SevenNet-0 (machine-learned potential) gives HfAuF$_{6}$ (space group R$\bar{3}$) a lowest zone-centre optic mode frequency (negative when imaginary) of 39.26 1/cm.
DFT-r2SCAN gives TiNbMo5 (space group Fmm2) (+0.5% uniaxial strain along [010]) a volume of 16 Å3/atom.